Task: estimate the DFT-HSE06 result for La on Hf's site next to a vacancy of O in HfO2 (space group Pca21) (charge 0, spin 1/2, on the O site with 3 Hf at a mean 2.10 Å, about C1 symmetry, nucleus: Hf with 7 O at 2.02 to 2.26 Å, 3.5 Å from the atom with the most spin) (remark: hardly checked against measurements for such a metal; the electron may be partly the host's own; the orbital term is left out, and may be large; the isotropic part lacks core polarization).
Answer: principal ¹⁷⁷Hf hyperfine value (smallest in size) 20.9 MHz, principal ¹⁷⁷Hf hyperfine value (middle in size) 21.7 MHz and principal ¹⁷⁷Hf hyperfine value (largest in size) 23.5 MHz

Q: What does HSE06 on r²SCAN geometries give for an O atom (bonded to 1 In and 2 Ga; 3.46 Å from the defect) at an O vacancy (charge 0; the missing O was bonded to 3 Ga; nearest metals Ga at 1.4 Å, Ga at 1.7 Å, Ga at 2.1 Å, Ga at 3.1 Å and Ga at 3.6 Å) in amorphous In-Ga oxide (In:Ga = 1:5) (remark: such values missed their lab check; a learned potential made the glass)?
A: The quadrupole coupling C_Q of ¹⁷O is 5.32 MHz.

Q: What does RPBE ΔSCF on r²SCAN+rVV10 geometries give for a C atom (bonded to 2 H, N and C) of intact adsorbed EtNH2 on NiAl(110) (clean surface) (adsorbate coverage of 1.08 per nm²) (remark: its lab check passed, but had no case like this; the hole is probably overscreened in this small cell)?
A: The core-level C 1s binding energy (from the Fermi level, calibrated to one measured line) is 286.29 eV.

Q: What does DFT-PBEsol give for Mg/Zr co-substituted GaN in the layered hexagonal phase, kept flat, with cation-site fractions of 8.33% and 8.33%, respectively (εxx = εyy = +2% referred to the wurtzite phase's (0001) plane, one SQS realization, Ga40Mg4Zr4N48) (remark: not checked against measurements)?
A: The lattice constant a is 3.301 Å and the lattice constant c is 4.811 Å.

Task: estimate the PBEsol (partly with r²SCAN force constants) + T-matrix and Boltzmann transport result for an iron substitutional on carbon (Fe_C) in 4H-silicon carbide (4H, k-site C, charge +1, 1 unpaired electron, off-centre Fe in a vacancy–interstitial-like arrangement, no electron–phonon scattering from free carriers, averaged over directions) (remark: the same calculation in r2SCAN missed its lab check on dopants that give free carriers; the defect's scattering is probably a little low; leaves out scattering by the defect's spin or reorientation; may not be converged in the phonon mesh; from a small supercell, whose images affect the defect strongly).
Answer: lattice thermal conductivity at 300 K (1e17 defects/cm³) 420 W/(m K), lattice thermal conductivity at 300 K (1e18 defects/cm³) 386 W/(m K), lattice thermal conductivity at 300 K (1e19 defects/cm³) 268 W/(m K) and lattice thermal conductivity at 300 K (1e20 defects/cm³) 120 W/(m K)

Q: What does RPBE//rev-vdW-DF2 give for CHOH(ads) on CH3C-precovered Ir(111) with a CH3C areal density of 5.8 × 10^14 cm⁻² (in-plane cell area 1.03 nm²) (remark: the same calculation in rev-vdW-DF2 missed its lab check on clean surfaces)?
A: The formation energy (against CH4(g), H2O(g) and H2(g)) is 2.16 eV and the change in adsorption energy from the clean surface (positive if weaker) is 0.61 eV.

Q: What does r²SCAN-D4/SMD//B3LYP-D4 give for W-O cleavage by aqueous acetic acid in a WO2(OH)-OWO2OH cluster representing WO3 (explicit solvation by 3 further H2O, 1 mol dm⁻³ etchant, mechanism in which the metal first coordinates the new ligand) (remark: this method missed its lab check; the metal has fewer neighbors than in many solids, so may react far more easily than its film; the metal may hold too few waters; ωB97M-V's barriers on metals are below measured ones; forms with a further bridge, which can be much lower, were left out)?
A: The Gibbs energy barrier at 25 °C (largest rise from the reactants or any minimum reached first) is 40.7 kJ/mol and the log10 of the Eyring rate per bond in s⁻¹ (25 °C, 1 mol/L of etchant) is 5.7.

Task: estimate the LAK on r²SCAN geometries result for an In atom (bonded to 6 O; to 5 O without the defect; 2.47 Å from the defect) at an O vacancy (charge +2; the missing O was bonded to 2 In and 1 Ga; nearest metals In at 1.4 Å, In at 2.5 Å, Zn at 2.9 Å, Ga at 3.0 Å and Zn at 3.3 Å) in amorphous In-Ga-Zn oxide (In:Ga:Zn = 5:1:3) (remark: such values missed their lab check, which had only other elements; a learned potential made the glass; includes a lasting rearrangement of the glass).
Answer: quadrupole coupling C_Q of ¹¹⁵In 160 MHz

Q: What does rev-vdW-DF2//r²SCAN+rVV10 give for the etch step *Ta + *OH + HF(g) + HF(g) → *Ta-F + HF(g) + H2O(g) (HF turning OH into H2O, with a second HF as the proton's relay) on OH-terminated amorphous Ta2O5 (4.7 OH nm⁻²) (at a site with one Ta that starts bonded to O at 1.88, O at 1.89, O at 1.90, O at 1.91 and O at 2.05 Å, 1.27 nm² cell) (remark: not checked against measurements; a barrierless path may exist; a higher saddle may lie on the way; a lower path may exist; one patch of a glass that a learned potential made; the surface is metastable, as it has a lower form)?
A: The activation barrier (from the adsorbed state) is 0.49 eV, the transition-state energy (relative to the separated reactants) is -0.86 eV, the reverse barrier (from the adsorbed products) is 0.74 eV and the overall barrier (largest rise from any state to a later one, desorption included) is 1.19 eV.

Task: estimate the LAK with a full core hole on r²SCAN geometries result for an O atom (neighbours Zn at 1.99 Å (which has 4 O), Zn at 2.01 Å (4 O), Zn at 2.01 Å (4 O), In at 2.08 Å (4 O); 2.63 Å from the defect) at an O vacancy (charge 0; the missing O was bonded to 2 In and 1 Zn; nearest metals In at 1.6 Å, Zn at 1.6 Å, In at 2.1 Å, Zn at 2.9 Å and Zn at 3.2 Å) in amorphous indium-zinc oxide (1:2 In:Zn) (1 eV broadening, energies calibrated against the measured ZnO peak) (remark: not checked against measurements; a learned potential made the glass).
Answer: peak cross-section of the O K-edge absorption (1st of 2 peaks) 0.95 Mb and peak cross-section of the O K-edge absorption (2nd of 2 peaks) 1.15 Mb

Task: estimate the DFT-HSE06 result for a cadmium substitutional on gallium (Cd_Ga) in zinc-blende gallium(III) phosphide (space group No. 216) (most stable geometry for each charge state) (remark: not checked against measurements).
Answer: relaxation volume (charge -1, Fermi level at the valence band top) 8.8 Å³, relaxation volume (charge -1, Fermi level at the conduction band bottom) 12.0 Å³, slope of the formation energy with tensile biaxial strain in the (001) plane (charge -1, Fermi level at the valence band top) -55 meV/% and slope of the formation energy with tensile strain under uniaxial stress along [110] (charge -1, Fermi level at the valence band top) -27 meV/%

Q: What does HSE06 (relaxed in HSE06) give for interstitial H in amorphous In-Sn-O with an In/Sn atomic ratio of 9/1 (remark: a learned potential made the glass; probably too shallow; leaves out levels buried in the valence band)?
A: The standard deviation over sites of the filled Kohn-Sham level of H (charge -1) is 0.21 eV.

Q: What does LAK on r²SCAN geometries give for an O atom (bonded to 2 Ga and 2 Zn; 3.16 Å from the defect) at an O vacancy holding one H (charge +1; as H on metal; the missing O was bonded to 1 In, 1 Ga and 2 Zn; nearest metals Zn at 1.9 Å, Zn at 2.0 Å, Ga at 2.4 Å, In at 2.4 Å and Zn at 2.9 Å) in a-In–Ga–Zn–O with cation ratio In:Ga:Zn = 1:3:6 (remark: such values missed their lab check; a learned potential made the glass)?
A: The quadrupole coupling C_Q of ¹⁷O is 3.63 MHz.

Task: estimate the DFT-r2SCAN result for interstitial beryllium (Be_i) in diniobium nitride (space group No. 162).
Answer: Bader charge of Be 0.41 e, magnetic moment of Be 0 μB, relaxation volume 7.8 Å³, shortest Be-Nb distance 2.25 Å and shortest Be-N distance 2.58 Å

Task: estimate the r²SCAN molecular dynamics result for a knocked-on sulfur atom in molybdenum disulphide (2H polytype, 3-fold Mo-coordinated, 150-atom supercell at 0 K, r2SCAN+rVV10 lattice constants, recoil along [-1 0.04 0.96 0.42], 4° from the nearest bond direction, impact parameter 0.2 Å to the Mo atom 2.4 Å ahead, single trajectory at a 24.8 eV recoil).
Answer: distance of the struck atom from its site (at 3.71 fs) 0.45 Å, distance of the struck atom from its site (at 5.69 fs) 0.67 Å, distance of the struck atom from its site (at 7.98 fs) 0.88 Å, distance of the struck atom from its site (at 12.42 fs) 1.01 Å, distance of the struck atom from its site (at 18.01 fs) 0.74 Å and distance of the struck atom from its site (at 26.3 fs) 0.27 Å

Task: estimate the DFT-PBEsol result for adsorbed atomic Si on the (0001) surface of Ru (space group P63/mmc) (unreconstructed, with the A step (close-packed, with a square microfacet), on the vicinal (01-19) surface with terraces 10.5 Å wide on average, between A and B steps in turn, one Si per 8.1 Å of step, with Si in the terrace's middle, in an fcc hollow, bonded to 3 Ru of the terrace).
Answer: height above the unrelaxed terrace 1.76 Å and shortest Si-Ru distance 2.37 Å

Q: What does DFT-r2SCAN give for the tin-zinc pair (Sn_Ga–Zn_Ga) in IGZO (space group No. 10) (ordered cation arrangement, net magnetization 1 μB (q = +1), 0 μB (q = 0)) (remark: one charge would lose its carrier to a band; depends on the cell's size)?
A: The mass-weighted displacement ΔQ between the charge states (+1/0) is 0.67 amu^½ Å and the largest displacement of an atom between the charge states (+1/0) is 0.04 Å.

Q: What does TASK on r²SCAN+rVV10 geometries give for a short-circuited Ti(0001)/ZrO2(001)/Ti(0001) capacitor with a polar Pca2_1 film (8-cation-layer monodomain film, sharp interfaces, hcp Ti electrodes strained to the film lattice, P referenced to cubic fluorite) (remark: not checked against measurements; the film became distorted at an interface)?
A: The out-of-plane electric field in the film (negative if it opposes the polarization) is -2.2 MV/cm.

Q: What does DFT-r2SCAN give for Bi at the coincidence boundary between Cu (111) and hexagonal wurtzite AlN (0001) terminated by Al (A = 0.72 nm² per solute, coincidence lattice of 13:9 surface meshes, azimuthal rotation 13.9°, AlN strained by -2.2% and -2.2%) (remark: this method missed its lab check; an idealized interface, with no sites tried inside the AlN; the conductor would break within itself first)?
A: The Rice-Wang change in the work of separation per solute atom (negative if embrittling) (solute on the Cu fracture surface) is -1.88 eV and the change in the work of separation per area (solute on the Cu fracture surface) is -0.42 J/m².

Task: estimate the DFT-PBEsol result for elemental silver (space group No. 225) (fully relaxed (001)[110] shear deformation) (remark: not checked against measurements; in r2SCAN an instability sets in before the peak).
Answer: engineering shear strain at the peak stress 21 %

Task: estimate the r²SCAN+rVV10 with HSE06 band edges + a hydrogenic model with r²SCAN's band mass result for interstitial lithium (Li_i) in zinc-blende cadmium telluride (remark: a lower state may be missing; spin-orbit coupling matters here, and is left out).
Answer: transition level above valence band (+1/0) 1.56 eV and transition level below conduction band (+1/0) 0.01 eV
As measured, CdTe (F-43m) has a defect level below the conduction band of 0.0139 eV (for Li, donor, interstitial).

Q: What does r²SCAN+rVV10 give for the band of the O-H stretch of hydrogen-bonded OH bonded to Si (one mode per cell) at the reacting site before the step O-HfCl2(OH)* + H2O → O-HfCl(OH)2* + HCl (earlier: HfCl4 binds at O-H and loses Cl as HCl, then H2O replaces the grafted group's Cl with OH, releasing HCl) on α-cristobalite SiO2(101) with 4.9 single silanols per nm² (1.6 nm² cell) (remark: not checked against measurements)?
A: The infrared intensity (per cell, field normal to the surface) is 270 km/mol.

Task: estimate the optB86b-vdW on r²SCAN geometries result for a cadmium substitutional on phosphorus (Cd_P) in molybdenum phosphide (space group No. 187) (Δμi ≤ 0 and vacancy E_f ≥ 0 as the only bounds on the rich limits, no limits from other compounds) (remark: not checked against measurements).
Answer: solution energy (Mo-rich, Cd from bulk Cd) 2.45 eV and solution energy (P-rich, Cd from bulk Cd) 3.83 eV

Q: What does r²SCAN with HSE06 band edges give for a vanadium substitutional on aluminum in ordered Ga0.875Al0.125As (space group No. 216) (chemically ordered alloy) (remark: a charge may not be stable; this method missed its lab check)?
A: The highest stable charge is 0.00 e and the lowest stable charge is -1 e.

Task: estimate the DFT-r2SCAN result for the (100) surface of Si2N2O (space group Cmc21) (sinoite structure, axes c < b < a, 17.8 Å slab, relaxed in the 1×1 cell, a cut that shares one atomic plane's atoms between the two sides, with O outermost on both sides, for the outermost O atom) (remark: may depend on the slab's thickness; the clean faces are a reconstruction, which may need heat to form; the slab may have begun to change phase, so it may depend on the thickness).
Answer: outward displacement from the bulk site -0.58 Å, lateral displacement from the bulk site 1.48 Å, Bader charge -1.59 e and shortest O-Si distance 1.706 Å

Task: estimate the rev-vdW-DF2//r²SCAN+rVV10 result for the reaction GaCl3(THF)* + 3 H* (on O) → Ga vacancy holding 3 H + GaCl3(THF)(g) at a top Ga atom (originally bonded to 3 O) on clean β-Ga2O3(010) (surface area of 1.37 nm² per cell) (remark: not checked against measurements; a state may be metastable; the surface is metastable, as it has a lower form).
Answer: desorption energy of the etch product 2.54 eV

Q: What does a collision-limit estimate on ωB97M(2)//PBE0-D3(BJ) give for the gas-phase reaction ZnCl2(NCMe) → ZnCl2 + MeCN (NCMe: acetonitrile) (remark: not checked against measurements)?
A: The log10 of an upper bound on the high-pressure rate constant in s⁻¹ (200 °C) is 9.0, the log10 of an upper bound on the high-pressure rate constant in s⁻¹ (300 °C) is 10.1 and the log10 of an upper bound on the high-pressure rate constant in s⁻¹ (400 °C) is 11.0.

Q: What does HSE06-D3(BJ)//r²SCAN+rVV10 give for the etch step HCl(g) → Cl (on 1 Y) + H (on 1 O) (HCl splitting its H-Cl bond, starting over Y and O) on hydroxylated bixbyite Y2O3(111), with 3.1 bridging OH per nm² (surface area of 1.94 nm² per cell) (remark: not checked against measurements)?
A: The reaction energy (from the separated reactants to the product) is -2.37 eV.

Q: What does PBEsol on HSE06 geometries give for an As dangling bond (backed by two Ga and one In) with added F (charge -2; 1.7 Å into the In0.5Ga0.5As from the interface; nearest its centre are Ga at 1.5 Å, As at 1.6 Å and F at 1.6 Å) in a stack of (110) In0.5Ga0.5As capped with Al2O3 (remark: atoms' shifts narrowly missed their lab check; one small model of the interface; the alloy is an ordered stand-in; the passivant doesn't stay bonded at the defect; the defect has rebonded away from its first site)?
A: The initial-state Ga 2p binding-energy shift caused by the defect (one atom 1.5 Å from the defect's centre) is -1.09 eV, the initial-state As 3d binding-energy shift caused by the defect (one atom 1.6 Å from the defect's centre) is -1.06 eV, the initial-state In 3d binding-energy shift caused by the defect (one atom 2.0 Å from the defect's centre) is -0.68 eV, the initial-state As 3d binding-energy shift caused by the defect (one atom 3.4 Å from the defect's centre, the lower in value of 2 sorts there) is -0.62 eV, the initial-state As 3d binding-energy shift caused by the defect (mean over 2 atoms 3.4 Å from the defect's centre, the higher in value of 2 sorts there) is -0.51 eV and the initial-state As 3d binding-energy shift caused by the defect (one atom 3.5 Å from the defect's centre) is -0.56 eV.

Q: What does DFT-r2SCAN give for a suspended (110)-oriented film, 1.09 nm in thickness, of Al3Ru2 (space group No. 139) (number of atomic layers N = 5) (remark: this method missed its lab check on elements' work functions)?
A: The work function is 4.61 eV.

Task: estimate the PBEsol ΔSCF on HSE06 geometries result for an added F atom (bonded to 2 Zn at 2.07 to 2.10 Å and 1 In at 2.10 Å; 2.5 Å into the amorphous InGaZn4O7 from the interface) at an O vacancy with added 2 F (charge 0; 1.3 Å into the amorphous InGaZn4O7 from the interface) in a stack of amorphous InGaZn4O7 with an amorphous HfO2 overlayer (remark: atoms' shifts narrowly missed their lab check; one small model of the interface).
Answer: core-level F 1s binding energy (from the valence band maximum of amorphous InGaZn4O7, calibrated to one measured line) 683.51 eV

Task: estimate the binary-encounter-Bethe (BEB) theory on G0W0 levels//ωB97X-D3(BJ) result for gaseous SiEt(OMe)2 (name: ethyldimethoxosilicon) (remark: not checked against measurements).
Answer: electron energy at the peak of the ionization cross section 76 eV